First-principles data

Compound  Case  Functional  Ni-C distance (breaking bond) [Å]  Mayer bond index of the breaking Ni···C bond  H-O distance (breaking bond) [Å]  Mayer bond index of the breaking H···O bond  Incipient Ni–O bond distance [Å]  Ni–O Mayer bond order (forming bond)
saddle point for the gas-phase Ni(CH$_{2}$CHCH$_{2}$)$_{2}$ + CH$_{3}$CH$_{2}$OH → Ni(CH$_{2}$CHCH$_{2}$)(CH$_{3}$CH$_{2}$O) + CH$_{3}$CHCH$_{2}$ protonolysis reaction  along the singlet reaction coordinate  ωB97X-D3(BJ)  2.09  0.78  1.25  0.37  1.88  0.51